Computed values

We ran vdW-DF-C09 on the sodium thallium bismuth bromide Na₂TlBiBr₆ [R3] and found that its m_e* is 1.20 m_e.
When Sn3Pb5O12 [P1] (+0.5% biaxial strain in the (001) plane) is calculated with r²SCAN (remark: doubtful), the total (electronic + ionic) dielectric constant is 24.1.
When SrCaAu₂Zn intermetallic [Imm2] (+1% uniaxial strain parallel to [001]) is calculated with HSE06, the calculated band gap is 0.00 eV.
When Cu₂VTeS₃ [Cm] ((001) plane strained biaxially by +1.5%, remaining dimensions unchanged) is calculated with HSE06+D3(BJ), the density of states within about 0.2 eV of the Fermi energy is 0.348 states/eV per atom, the E(ε) − E(0) is 3.141 meV/atom and the ⟨σ_∥⟩ (tension positive) is 1.564 GPa.
We ran PET-MAD-S 1.6 (machine-learned potential) on Cu6SnWSe7S [R3m] and found that its volume per atom is 21.9 Å^3/atom.
When the tin iodide SnI₂ [P3m1] (strained +1.12% in shear between [0001] and [11̄00]) is calculated with r2SCAN+rVV10, the E(ε) − E(0) is 0.106 meV/atom and the σ_shear is 0.075 GPa.
We ran r²SCAN on LiAgGa2Se4 [I-42m] and found that its density ρ is 4.949 g/cm^3, its mean nearest-neighbor separation is 2.468 angstrom, its cell parameter a is 5.557 angstrom, its c lattice constant is 12.39 angstrom and its average Se-site bond length (4 nearest neighbors) is 2.504 angstrom.
When the rubidium silver oxide Rb₃AgO₂ [Ibam] is calculated with HSE06, the calculated direct gap E_g,dir is 2.830 eV.
When the hafnium silver zinc nitride Hf₄AgZnN₂ [P6̄m2] is calculated with HISS+SOC, the volume per atom is 15.9 Å^3/atom.
When AlGa3O4 [P1] is calculated with r²SCAN, the density ρ is 4.109 g/cm^3, the mean nearest-neighbor separation is 1.834 angstrom, the cell parameter a is 4.996 angstrom, the lattice parameter b is 5.003 angstrom, the c lattice constant is 5.734 angstrom and the mean Ga–neighbor distance (3 nearest neighbors) is 1.907 angstrom.
When CdCuAg₄ intermetallic [C2/m] is calculated with HISS, the density of states within about 0.2 eV of the Fermi energy is 0.228 states/eV per atom.
We ran rVV10 on the titanium zirconium tantalum selenide TiZrTaSe₆ [P3m1] and found that its volume per atom is 23.7 Å^3/atom.
When Sr₄PtAu intermetallic [P4/mmm] is calculated with HSE06, the lowest optical-branch frequency at the BZ center (negative for an imaginary mode) is 30.08 cm⁻¹.
When ScAlN2 [P3m1] is calculated with LDA, the calculated band gap is 3.06 eV.
When ZnHg3W2O8 [P1] is calculated with PBEsol, the directionally averaged hole effective mass (harmonic mean) is 0.662 m_e, the G_Hill is 21.42 GPa, the isotropic Young's modulus in the Voigt–Reuss–Hill (VRH) scheme is 56.17 GPa, the highest zone-center phonon frequency of the computed cell is 900.1 cm⁻¹, the enthalpy of mixing ΔH_mix from the C2/c end members Zn₂WO₄ and Hg₂WO₄ is -41.74 meV/atom and the Poisson's ratio (Hill) is 0.311.
When LiGeNO [Pmmn] is calculated with r²SCAN, the volume per atom is 8.7 Å^3/atom.
We ran HSE06 on SnO2 [Pbca] (+1.5% biaxial strain in the (001) plane, other dimensions held) (remark: doubtful: two programs disagree under PBEsol) and found that its distance from oxygen to the furthest atom in its first coordination sphere is 2.574 angstrom.
When La₂OSe₂ [Ibam] is calculated with HSE06, the volume per atom is 24.3 Å^3/atom.
We ran PBEsol on Cu₂AlGaSTe₃ [P1] and found that its calculated band gap is 0.67 eV.
We ran PET-OMAD-S (machine-learned potential) on Li3Zn [I4/mmm] (remark: without LO-TO splitting) and found that its maximum zone-center phonon frequency (no LO-TO splitting) is 396 cm⁻¹.
We ran PBEsol on SrH₂PbO₂BrCl [Cm] and found that its calculated direct gap E_g,dir is 3.292 eV.
When Co2Sn3Pb [Fmm2] (at 8 GPa) is calculated with MS0, the volume per atom is 17.2 Å^3/atom.
We ran PBEsol on CdBiP [I212121] and found that its formation energy from the elements is 0.07 eV atom⁻¹.
We ran rSCAN on Ta₄VC₂N₃ [P3m1] and found that its volume per atom is 10.6 Å^3/atom.